DFT results

Within r2SCAN+rVV10, LiSrSb (Pnma) (at 300 K) is found to have a phonon thermal conductivity along the a axis of 3.3 W/mK, a lattice thermal conductivity κl in the b direction of 4.3 W/mK and a lattice thermal conductivity along the c axis of 2.7 W/mK.
The O 1s core level of TaON (C2/m) was studied in HSE06 hybrid DFT, where its EB referred to the valence-band maximum (VBM) equals 527.47 eV.
cubic Tb₃Cu₃Sb₄ (No. 220) (evaluated at temperature T = 300 K) was studied in r2SCAN meta-GGA, where its 50% thermal conductivity accumulation frequency equals 40 1/cm and its 90% thermal conductivity accumulation frequency equals 112 1/cm.
Within r2SCAN meta-GGA, orthorhombic Ga₂S₃ (No. 44) (remark: signs depend on the cell's orientation) is found to have a frequency-doubling coefficient d32 of 19.8 pm/V, a frequency-doubling coefficient d31 of -14.5 pm/V and a frequency-doubling coefficient d33 of -4.68 pm/V.
Holes in NiP2Se6 (C2) was studied in HSE06+SOC, where its Seebeck coefficient α for a doping density of 1e+18/cm³ at 600 K equals 430 μV K⁻¹, its Seebeck coefficient α for a doping density of 1e+19/cm³ at 600 K equals 371 μV K⁻¹, its Seebeck coefficient α for a doping density of 1e+20/cm³ at 600 K equals 198 μV K⁻¹ and its Seebeck coefficient α for a doping density of 1e+21/cm³ at 600 K equals 99 μV K⁻¹.
orthorhombic BaSn₂S₅ (No. 56) (evaluated at temperature T = 300 K) was studied in r2SCAN+rVV10, where its median phonon group velocity (heat-carrying modes, κ_max direction) equals 1.6 km/s and its median lifetime of phonons carrying heat along the best-conducting direction equals 9.1 ps.
Within r2SCAN+SOC, valence-band holes in rhombohedral CsK(ClO₄)₂ (No. 166) (remark: The holes are so heavy that they may hop rather than move in bands, which the calculation assumes) is found to have a Seebeck coefficient α for a doping density of 1e+18/cm³ at 300 K of 842 μV K⁻¹, a Seebeck coefficient α for a doping density of 1e+19/cm³ at 300 K of 644 μV K⁻¹, a Seebeck coefficient α for a doping density of 1e+20/cm³ at 300 K of 445 μV K⁻¹ and a Seebeck coefficient α for a doping density of 1e+21/cm³ at 300 K of 249 μV K⁻¹.
Within r2SCAN meta-GGA, double perovskite LiLa₂NbO₆ (evaluated at temperature T = 300 K) is found to have a median mean free path of heat-carrying phonons of 18 nm, a median speed of heat-carrying phonons of 2.5 km/s and a median τ of heat-carrying phonons of 5.5 ps.
monoclinic Cr₃Se₃S (No. 8) (evaluated at temperature T = 300 K) was studied in r2SCAN meta-GGA (remark: metallic, and in good metals electrons carry most of the heat; the lattice part leaves out scattering by electrons, so may be too high), where its phonon thermal conductivity equals 4.8 W/mK, its isotopically pure κph equals 4.9 W/mK, its κL at 100 nm grain size equals 3.6 W/mK, its phononic thermal diffusivity equals 2.4 mm²/s, its isochoric volumetric heat capacity equals 1.98 MJ/(m³ K) and its specific-heat-weighted anharmonic phonon linewidth in percent of frequency equals 1.1.
hexagonal Ba₂RhNbO₆ (No. 194) (evaluated at temperature T = 300 K) was studied in r2SCAN meta-GGA, where its median mean free path of heat-carrying phonons equals 40 nm, its median speed of heat-carrying phonons equals 2.8 km/s and its median τ of heat-carrying phonons equals 14 ps.
MgO (P63mc) (at 600 K) was studied in r2SCAN meta-GGA, where its frequency at which the normalised accumulated lattice thermal conductivity for 100 nm crystallites reaches 50% equals 213 1/cm and its frequency at which the normalised accumulated lattice thermal conductivity for 100 nm crystallites reaches 90% equals 403 1/cm.
Within r2SCAN meta-GGA, Gd2W2O9 (P21/c) (at 300 K) is found to have a median phonon group velocity (heat-carrying modes, minimum-κ direction) of 1.6 km/s and a τ_median of heat carriers along the axis of smallest κ of 8.1 ps.
Within r2SCAN+SOC, wurtzstannite Cu₂HgGeS₄ (remark: The undoped crystal's own electrons and holes change the coefficient by 10 μV/K or more up to 10¹⁹ per cm³ at 600 K and up to 10²⁰ at 900 K, and the second set's often at heavier doping and lower temperature too. Those values, of which some even have their sign reversed, hang on the gap, and on giving electrons and holes the same relaxation time. r2SCAN usually makes a gap too narrow. HSE06 gives these bands a gap of 1.18 eV) is found to have an intrinsic σ/τ along c at 300 K of 0.0018 ×10¹⁸ per Ω m s, an intrinsic σ/τ along c at 600 K of 0.16 ×10¹⁸ per Ω m s and an intrinsic σ/τ along c at 900 K of 0.84 ×10¹⁸ per Ω m s.
monoclinic NaErCl₄ (No. 13) (evaluated at temperature T = 300 K) was studied in r2SCAN+rVV10, where its phonon thermal conductivity along the a axis equals 0.85 W/mK, its lattice thermal conductivity κl in the b direction equals 0.90 W/mK and its lattice thermal conductivity along the c axis equals 1.2 W/mK.
Within HSE06 hybrid DFT, Tb2MgGe2 (P4/mbm) is found to have an undoped thermopower S at 300 K with relaxation time inversely proportional to the DOS of 6 μV K⁻¹, an undoped thermopower S at 600 K with relaxation time inversely proportional to the DOS of 7 μV K⁻¹ and an undoped thermopower S at 900 K with relaxation time inversely proportional to the DOS of 6 μV K⁻¹.
rhombohedral ZnGaAsS (No. 160) was studied in r2SCAN meta-GGA, where its heat of formation equals -0.7 eV per atom.
triclinic Ba₂Co(AsO₄)₂ (No. 2) was studied in r2SCAN+U, where its average frequency weighted by the Ba partial VDOS equals 95 1/cm, its average frequency weighted by the Co partial VDOS equals 206 1/cm, its average frequency weighted by the As partial VDOS equals 326 1/cm and its average frequency weighted by the O partial VDOS equals 429 1/cm.
monoclinic LaYO₂(O₂) (No. 8) was studied in r2SCAN meta-GGA, where its centre of the most intense infrared absorption band equals 277 1/cm, its intensity of the strongest IR band equals 898 km/mol, its total infrared intensity equals 3950 km/mol and its highest polar longitudinal optical phonon frequency equals 856 1/cm.
Ba3AgUS6 (R-3c) was studied in r2SCAN+rVV10, where its rms thermal displacement of S atoms parallel to c at 298 K equals 0.125 Å and its root mean square atomic displacement (S, ⊥ c, 298 K) equals 0.121 Å.
Ag2ScGaSe4 (I-4) was studied in r2SCAN+rVV10 and r2SCAN (remark: signs depend on the cell's orientation), where its piezoelectric constant e14 equals 0.19 C/m², its piezoelectric constant e15 equals -0.04 C/m², its piezoelectric constant e31 equals -0.05 C/m² and its piezoelectric constant e36 equals 0.02 C/m².
Within r2SCAN meta-GGA, hexagonal YIr₃B₂ (No. 191) is found to have an average frequency weighted by the Y partial VDOS of 137 1/cm, an average frequency weighted by the Ir partial VDOS of 126 1/cm and an average frequency weighted by the B partial VDOS of 464 1/cm.
Within r2SCAN meta-GGA, orthorhombic ScCuSi (No. 62) is found to have a maximum phonon energy of 46 meV.
tetragonal Fe₂SeS (No. 99) (evaluated at temperature T = 600 K) was studied in r2SCAN+rVV10, where its median phonon group velocity (heat-carrying modes, κ_max direction) equals 1.9 km/s and its median lifetime of phonons carrying heat along the best-conducting direction equals 5.8 ps.
Within r2SCAN meta-GGA, monoclinic SnHPO₃ (No. 9) (remark: signs depend on the cell's orientation) is found to have a frequency-doubling coefficient d11 of 2.09 pm/V, a frequency-doubling coefficient d33 of 1.70 pm/V, a frequency-doubling coefficient d13 of -1.60 pm/V, a frequency-doubling coefficient d32 of 1.42 pm/V, a frequency-doubling coefficient d31 of -1.10 pm/V and a frequency-doubling coefficient d12 of 0.47 pm/V.